With revPBE, we obtain for 6H-perovskite LiBa<sub>3</sub>Ru<sub>2</sub>O<sub>9</sub> (remark: not the ground state) a DOS within ~0.4 eV of E<sub>F</sub> of 0.734 states/eV per atom and a maximum atom-resolved spin moment of 0.003 μ_B.